Simulation summary

Formula	Case	Theory	Remark	Result
pristine Cu(111)	reaction SiH3(NiPr2) → SiH2(NiPr2)* + H* (SiH3(NiPr2) = (diisopropylamino)silane) at a full inhibitor layer of butanethiol (bound by BuSH → C4H9S* + ½ H2; 6.1 per nm²), less one molecule per cell,, 1.48 nm² cell, gas at 10 Pa	transition-state theory on r2SCAN+rVV10	not checked against measurements; assumes that the H is carried off; with estimated vibrations	log10 of the net rate per site in s⁻¹, ignoring competing reactions (150 °C) -15.4; log10 of the net rate per site in s⁻¹, ignoring competing reactions (250 °C) -12.7; log10 of the net rate per site in s⁻¹, ignoring competing reactions (350 °C) -10.8
β-Si3N4(0001) with 6.0 OH/nm² and 6.0 NH/nm²	reaction O-H* + HfCp(NMe2)3 → O-Hf(C5H5)(NMe2)2* + HNMe2 (HfCp(NMe2)3 = (cyclopentadienyl)tris(dimethylamido)hafnium), 1.50 nm² cell, gas at 10 Pa	transition-state theory on rev-vdW-DF2//r2SCAN+rVV10	this method missed its lab check on sticking probabilities; an upper limit; no saddle was found; the slab has a lower form	log10 of the net rate per site in s⁻¹, ignoring competing reactions (150 °C) 4.1; log10 of the net rate per site in s⁻¹, ignoring competing reactions (250 °C) 4.1; log10 of the net rate per site in s⁻¹, ignoring competing reactions (350 °C) 3.9; log10 of the net rate per site in s⁻¹, ignoring competing reactions (450 °C) 3.2
amorphous SiO2 with 4.1 OH per nm²	reaction O-H* + Ru(tmm)(CO)3 → O-Ru(CO)3(tmm·H)* (Ru(tmm)(CO)3 = tricarbonyl(trimethylenemethane)ruthenium) at a full inhibitor layer of trimethoxy(phenyl)silane (bound by SiPh(OMe)3 + H* → SiC8H11O2* + CH4O; 2.1 per nm²), 1.45 nm² cell, gas at 10 Pa	transition-state theory on rev-vdW-DF2//r2SCAN+rVV10	not checked against measurements; one patch of a glass that a learned potential made; the product can fall back, so it assumes a further step that takes 1 s; the slab has a lower form; with estimated vibrations	log10 of the net rate per site in s⁻¹, ignoring competing reactions (150 °C) -19.0; log10 of the net rate per site in s⁻¹, ignoring competing reactions (250 °C) -18.1; log10 of the net rate per site in s⁻¹, ignoring competing reactions (350 °C) -17.5
pristine Mo(110)	reaction [C5H14NSi]* + Ru(EtCp)2 → EtCp* + [C5H14NSi]Ru(EtCp)* (Ru(EtCp)2 = bis(ethylcyclopentadienyl)ruthenium) at a full inhibitor layer of (dimethylamino)trimethylsilane (bound by SiMe3(NMe2) → SiC5H14N* + ½ H2; 2.0 per nm²), 1.54 nm² cell, gas at 10 Pa	transition-state theory on r2SCAN+rVV10	not checked against measurements; from a constrained structure, not a true saddle; the final products' energy is unknown; with estimated vibrations	log10 of the net rate per site in s⁻¹, ignoring competing reactions (150 °C) -42.9; log10 of the net rate per site in s⁻¹, ignoring competing reactions (250 °C) -35.0; log10 of the net rate per site in s⁻¹, ignoring competing reactions (350 °C) -29.6
amorphous Ta2O5 with 4.7 OH/nm²	reaction O-H* + MoO2Cl2 → O-MoO2Cl* + HCl at a full inhibitor layer of trimethoxy(propyl)silane (bound by Si(nPr)(OMe)3 + H* → SiC5H13O2* + CH4O; 1.6 per nm²), 1.27 nm² cell, gas at 10 Pa	transition-state theory on HSE06-D3(BJ)//r2SCAN+rVV10	not checked against measurements; one patch of a glass that a learned potential made; the slab has a lower form; with estimated vibrations	log10 of the net rate per site in s⁻¹, ignoring competing reactions (250 °C) 3.1; log10 of the net rate per site in s⁻¹, ignoring competing reactions (400 °C) 2.3; log10 of the net rate per site in s⁻¹, ignoring competing reactions (550 °C) 1.8
pristine W(110)	reaction HfCl4 → HfCl3* + Cl* at a full inhibitor layer of butylamine (bound by BuNH2 → C4H10N* + ½ H2; 6.1 per nm²), 1.48 nm² cell, gas at 10 Pa	transition-state theory on r2SCAN+rVV10	not checked against measurements; a higher saddle may lie on the way; from a constrained structure, not a true saddle; the product can fall back, so it assumes a further step that takes 1 s; the top may be a constrained point on the way into the layer; with estimated vibrations	log10 of the net rate per site in s⁻¹, ignoring competing reactions (150 °C) -34.9; log10 of the net rate per site in s⁻¹, ignoring competing reactions (250 °C) -28.6; log10 of the net rate per site in s⁻¹, ignoring competing reactions (350 °C) -25.8
amorphous HfO2 with 6.7 OH/nm²	reaction O-H* + HfCl4 → O-HfCl3* + HCl at a full inhibitor layer of acetic acid (bound by AcOH + OH* → C2H3O2* + H2O; 6.7 per nm²), less one molecule per cell,, 1.19 nm² cell, gas at 10 Pa	transition-state theory on ωB97M-V//r2SCAN+rVV10	not checked against measurements; from a constrained structure, not a true saddle; one patch of a glass that a learned potential made; with estimated vibrations	log10 of the net rate per site in s⁻¹, ignoring competing reactions (150 °C) -2.9; log10 of the net rate per site in s⁻¹, ignoring competing reactions (250 °C) 0.1; log10 of the net rate per site in s⁻¹, ignoring competing reactions (350 °C) 2.1
pristine Ru(0001)	reaction Ru(C6H6)(chd) → Ru(chd)* + C6H6* (Ru(C6H6)(chd) = (benzene)(1,3-cyclohexadiene)ruthenium), 1.01 nm² cell, gas at 10 Pa	transition-state theory on r2SCAN+rVV10	this method missed its lab check on sticking probabilities; a higher saddle may lie on the way; crowded by its periodic images; the adsorbed molecule has a nearly broken bond; the product can fall back, so it assumes a further step that takes 1 s; the saddle covers only part of the step; with estimated vibrations	log10 of the net rate per site in s⁻¹, ignoring competing reactions (150 °C) 2.4; log10 of the net rate per site in s⁻¹, ignoring competing reactions (250 °C) 2.9; log10 of the net rate per site in s⁻¹, ignoring competing reactions (350 °C) 2.6; log10 of the net rate per site in s⁻¹, ignoring competing reactions (450 °C) 2.5